[r²SCAN+rVV10] Si(001)-(2×1):Br surface, apart from the reacting sites, reaction AsH3(g) → AsH2* + H* (dissociative adsorption) at the two atoms of one dimer (bare Si and bare Si), 2.36 nm² cell (remark: this method missed its lab check on barriers): energy barrier measured from the adsorbed state = 0.51 eV, ETS − E(separated reactants) = -0.65 eV, reverse activation energy = 1.97 eV
[r²SCAN+rVV10] α-cristobalite SiO2(101) with 4.9 single silanols per nm², reaction O-MoCl4* + BH3 → O-MoHCl3* + BH2Cl (ligand swap with a co-reactant; following O-H* + MoCl5 → O-MoCl4* + HCl; the grafted Mo is bonded to one O of the surface), 1.63 nm² cell (remark: not checked against measurements): energy barrier measured from the adsorbed state = 0.69 eV, ETS − E(separated reactants) = -0.34 eV, ΔE‡_rev (adsorbed products) = 0.47 eV, overall energy barrier including desorption (largest rise from any state to a later one) = 1.01 eV